First-principles data

Within LC-ωPBE-D3(BJ)/SMD//B3LYP-D4, aqueous Si-Cl bond breaking on post-halogen-etch Si (Si(SiH₃)₃-Cl cluster) with HF as the attacking species (plus 4 explicit H2O, etchant conc. 1 M, proceeding associatively) (remark: this method missed its lab check) is found to have a Gibbs free energy barrier at 25 °C (largest rise from the reactants or any preceding minimum) of 46.6 kJ mol⁻¹ and a lg(k/s⁻¹) per bond from Eyring theory at 25 °C and c(etchant) = 1 mol/L of 4.6. An In atom (bonded to 5 O; 3.43 Å from the defect) at interstitial H (charge -1; as H on metal; nearest metals Zn at 1.6 Å, In at 1.9 Å, In at 3.0 Å, In at 3.4 Å and In at 3.5 Å) in In-Ga-Zn oxide (amorphous, 3:1:1 metal atomic ratio) was studied in LAK on r2SCAN geometries (remark: such values missed their lab check, which had only other elements; a learned potential made the glass; usually not the lowest form at this charge), where its ¹¹⁵In C_Q equals -257 MHz. Within HSE06-D3(BJ)//r2SCAN+rVV10, the etch step Cl2(g) → Cl (on a further Si) + Cl (on the site's own Si and its neighbour Si), with the surface's Si-Si and Si-Si parted (the first reaction of Cl2 near the Si-Si back bond of (*Si)(*SiH)2SiCl) on Si(110) with a single hydrogen atom chemisorbed on each first-layer silicon atom (simulation cell of 1.25 nm²) (remark: its k-points omit Γ, so the gap may be too wide) is found to have a calculated gap between the highest occupied and lowest unoccupied levels of the thin slab before reaction, including surface states of 2.52 eV, a slab HOMO energy vs. vacuum before the reaction step of -5.72 eV, an E_LUMO (slab, before reaction, vs. vacuum) of -3.20 eV, a calculated HOMO–LUMO gap of the thin slab at the transition state, including surface states of 1.55 eV and a calculated electronic band gap of the product-adsorbed thin slab, with surface states included of 2.02 eV. Within r2SCAN+rVV10, OH/H₂O-terminated GaN(0001) (3:1, one ligand on every top Ga) after HCl adsorption at 7.6 nm⁻² (surface area of 1.05 nm² per cell) (remark: a rebuilt layer, which a real surface needn't reach; the polar slab has an unscreened field; the starting surface has a lower form) is found to have a shift of the vacuum level from the unmodified surface, relative to the potential deep in the slab of 1.30 eV.